- Hf2SiO6 (space group P312): r2SCAN net magnetic moment 0.00 μB per atom
- CaZrO3 (calcium zirconium oxide) (space group R3c): r2SCAN net magnetic moment 0.00 μB per atom
- K3Na3(NO2)Br5 (space group P-1): r2SCAN highest vibration at Γ, without the longitudinal shift 1365 cm⁻¹, frequency of the strongest infrared line 1286 cm⁻¹, share of the strongest infrared line in the strength of all 47 %, strength of the strongest infrared line 1020 km/mol per formula unit, strength per volume of all the infrared lines 5.88 km/mol per Å³
- CdZn (space group R-3m): PBEsol density 8.24 g/cm³, states at Fermi level 0.31 per eV per atom
- LaNi4Be (space group P-6m2): r2SCAN net magnetic moment 0.00 μB per atom
- Zn3Mo4S8Cl6 (space group P312): r2SCAN+rVV10 density 4.06 g/cm³, energy above competing phases 27 meV/atom, cohesive energy 4.08 eV/atom
- CsZnAs (space group P63/mmc): r2SCAN electronic permittivity by r2SCAN 8.40
- SiBr2 (silicon dibromide) (space group Pnma): HSE06 theoretical least direct gap 2.65 eV
- RbAt (rubidium astatide) (space group Fm-3m): HSE06 theoretical band gap 3.95 eV
- cubic silicon diphosphide: time-dependent LDA main peak of electron energy loss by TDDFT 20.2 eV
- CsMn2P2 (space group I4/mmm): r2SCAN root-mean-square Fermi velocity 1.76 10⁵ m/s, excess of the majority spin's squared plasma frequency over the minority's 0.0 eV²
- Ti3Mo3Sn2B (space group P-62m): r2SCAN net magnetic moment 0.00 μB per atom
- CaI3(SCN) (space group Pmn21): r2SCAN+rVV10 volume 30.1 Å³ per atom
- NaInI4 (sodium tetraiodoindate) (space group Pmn21): r2SCAN electronic permittivity 3.69
- 2H-LiTaS2, temperature: 300: PBEsol share of the heat-carrying phonons' scattering that is by four-phonon collisions at 300 K by the Boltzmann equation in PBEsol 7 %, free path beyond which half of the heat is carried at 300 K by the Boltzmann equation in PBEsol 57.8 nm
- SrGa2I4 (space group I4/mmm): DD-RSH-CAM with spin-orbit coupling theoretical band gap 2.29 eV
- AlTaO4 (space group I41md): r2SCAN highest zone-centre line's slope with pressure 4.71 cm⁻¹ per GPa, highest zone-centre line's Grüneisen parameter 1.25, highest Raman-active line's slope with pressure 4.71 cm⁻¹ per GPa, least Grüneisen parameter of a zone-centre line above 50 cm⁻¹ -4.05, bulk modulus under hydrostatic pressure 236 GPa, highest vibration at Γ, without the longitudinal shift 891 cm⁻¹
- ScRh2Sn (space group Fm-3m): PBE volume 16.8 Å³ per atom
- InGaS2 (space group Cm): r2SCAN electronic permittivity 6.69
- ZrTiTe2 (space group P-3m1): r2SCAN+rVV10 volume 23.2 Å³ per atom
- Li3Ge (space group R3m): r2SCAN width of the hyperbolic range of photon energy 0.28 eV, chroma C* 18, lightness L* 68, redness a* 12, yellowness b* 14, least plasma energy over polarisations 1.45 eV
- double perovskite Ba2LuNbO6: HSE06 theoretical least direct gap 4.53 eV
- PdSiSe (space group P213): r2SCAN electronic permittivity 24.29
- HoScNb2C4 (space group Imma): r2SCAN density 7.40 g/cm³, states at Fermi level 0.14 per eV per atom